[HSEsol+SOC] Bi2SSb4Te8 (Cm), 2D slab, 1L: computed Eg = 0.49 eV
[r²SCAN+D3(BJ)-ATM] AgBaF5 (P-1): computed Eg = 1.64 eV
[LDA] Hf3S4Se6Zr2 (Cm), 2D slab, 2-layer-thick film: computed Eg = 0.43 eV
[PBEsol] Mo2V, slab model of the (010) surface, ~11 Å slab cut parallel to {110} of the cubic parent structure, with Nb occupying the outermost V sites: computed Eg = 0.00 eV
[HISS] Al5Cu3Ni2 (Cm): computed Eg = 0.00 eV
[HSE06] NaLiRaSnSe4 (I-4): computed Eg = 2.94 eV
[HSE06] AgMg6Pt2 (P-3m1), (10-11) slab, 10.8 Å thick layer: computed Eg = 0.00 eV
[PBEsol] Hg4Se3Te3Zn2 (Cm): computed Eg = 0.00 eV
[optPBE-vdW] AgNiZn4, slab model of the (100) surface, ~13 Å thick ({001} of the parent tetragonal lattice): computed Eg = 0.00 eV
[r²SCAN+SOC] C4Ta2TiW (I-4m2), (100) slab, 11.0 Å thick layer: computed Eg = 0.00 eV
[HISS] IrPd2Te6 (P-31m), (10-10) slab, 18.5 Å thick layer: computed Eg = 0.00 eV
[r²SCAN] Rh3Ta, slab model of the (0001) surface, thickness of about 11 Å, with substitution of the outermost Rh by Ni: computed Eg = 0.00 eV
[vdW-DF2] rhenium ditelluride (Pa-3), (001) slab, 13.1 Å thick layer: computed Eg = 0.00 eV
[optPBE-vdW] AlPb2Ti5 (I4/mcm): computed Eg = 0.00 eV
[HSE06] Au5GeZn4 (P4/mmm), (101) slab, 6.3 Å thick layer: computed Eg = 0.00 eV
[r²SCAN] ScSeS (C2/m), (001) surface, 10.1 Å film: computed Eg = 1.30 eV
[rMS-RPBEl] SrNi2Si2 (I4/mmm): computed Eg = 0.00 eV
[HSEsol] Ni2SnZr2 (P42/mnm): computed Eg = 0.00 eV
[r²SCAN] NbAg2 (P6/mmm): computed Eg = 0.00 eV
[PBEsol] AuLa, slab model of the (001) surface, thickness ≈ 9 Å: computed Eg = 0.00 eV
[HSE03] Ge2Nb3 (P4/mbm), (100) slab, 6.8 Å thick layer: computed Eg = 0.00 eV
[PBEsol] ScPtAg (P4/nmm), (100) surface, 8.7 Å film: computed Eg = 0.00 eV
[r²SCAN+D3(BJ)] CuGeNO (Pmc21), (010) slab, 13.5 Å thick layer: computed Eg = 0.91 eV
[HSE06@PBE] corundum-type gallia, (0001) slab, 6.7 Å thick layer: computed Eg = 4.72 eV; vs measured: bulk Ga2O3 (α, corundum, R-3c): band gap = 5.1 eV